Compound; Space group; Functional; Result
NaDy(SO₄)₂·H₂O; P3₁21; r2SCAN; "electron effective mass in the ab plane 0.57 m0; effective electron mass in the c direction 0.54 m0"
SrFe₂(PO₄)₂·2H₂O; C2/m; r²SCAN+U; "me* along b 20 m0; effective electron mass in the c direction 38 m0"
Sr₂MnSn₂O₈; C2/m; r²SCAN+U; "conduction-band effective mass at 30° from the normal to the (001) plane 5.1 m0; me* along b 13 m0; me* (10° from [101̄]) 13 m0"
Ba₄La₂Ti₃Nb₂O₁₈; R3̄m; r2SCAN; electron effective mass in the ab plane 1.3 m0
PdPuI₆; C2/m; r²SCAN+rVV10; "effective electron mass at 16° to the a direction 1.9 m0; conduction-band effective mass at 16° from the normal to the (001) plane 10 m0; me* along b 24 m0"
Ba₈CoNb₆O₂₄; P3̄m1; r²SCAN+U; electron effective mass in the ab plane 1.2 m0
Zr₇O₁₁N₂; P1; r2SCAN; "me* (17° from [101̄]) 6.0 m0; me* at 11° from b 8.2 m0; me* (17° from [11̄1]) 11 m0"
AgCuCrF₆; C2/c; r²SCAN+U; me* (5° from [101]) 17 m0
LiSr₂AgO₄; P4/mmm; r2SCAN; "electron effective mass in the ab plane 0.76 m0; effective electron mass in the c direction 5.5 m0"
K₂PbUS₄; P2/m; r²SCAN+rVV10; "me* along b 2.9 m0; effective electron mass in the c direction 4.7 m0"
MnPdRuO₆; C2/c; r²SCAN+U; "me* along b 1.4 m0; conduction-band effective mass at 14° from the normal to the (001) plane 2.1 m0; effective electron mass at 14° to the a direction 2.3 m0"
Li8TaO6; P-1; r2SCAN; "effective electron mass at 2° to the a direction 2.3 m0; conduction-band effective mass at 14° from the normal to the (001) plane 16 m0; me* at 3° from the (010) plane normal 26 m0"
Ca₈As₅I; I4̄; r²SCAN+rVV10; "electron effective mass in the ab plane 1.7 m0; effective electron mass in the c direction 2.0 m0"
C₉H₁₃FN₆O₃; P1̄; r²SCAN+rVV10; "effective electron mass at 15° to the a direction 1.5 m0; conduction-band effective mass at 13° from the normal to the (001) plane 6.5 m0; me* at 11° from b 13 m0"
Zr₂OS₃; C2/m; r2SCAN; "mn* at 5° to the bc-plane normal 1.8 m0; me* along b 2.0 m0; me* at 5° from c 2.6 m0"
Th₂Te₃O₁₁; P2₁/c; r2SCAN; "effective electron mass at 3° to the a direction 1.1 m0; me* along b 1.8 m0; conduction-band effective mass at 3° from the normal to the (001) plane 8.0 m0"
Fr₂KCmF₆; I4/m; r2SCAN; "electron effective mass in the ab plane 0.42 m0; effective electron mass in the c direction 0.44 m0"
CsHgNiF₆; Imma; r²SCAN+U; "effective electron mass in the c direction 1.7 m0; electron mass parallel to the a-axis 3.2 m0"
AgNO₃; R3c; r2SCAN; "electron effective mass in the ab plane 1.1 m0; effective electron mass in the c direction 7.0 m0"
La2O2(CN2); P63/mmc; r2SCAN; "electron effective mass in the ab plane 1.5 m0; effective electron mass in the c direction 6.5 m0"
C8H7N3O; P21/c; r²SCAN+rVV10; "me* along b 6.0 m0; electron mass parallel to the a-axis 7.1 m0"
C₂H₇IN₆; Pna2₁; r²SCAN+rVV10; effective electron mass in the c direction 7.1 m0
Ra₂HIO₆; Cm; r2SCAN; "effective electron mass at 8° to the a direction 0.58 m0; effective electron mass m*e (⊥ to that direction) 0.56 m0"
Sr6ScAl(BO3)6; R-3; r2SCAN; electron effective mass in the ab plane 32 m0